[DFT-HSE06] stibnite (Sb2S3), K interstitial (K_i) (remark: this charge state isn't settled): nearest-neighbor K-S distance (charge state -1) = 2.85 Å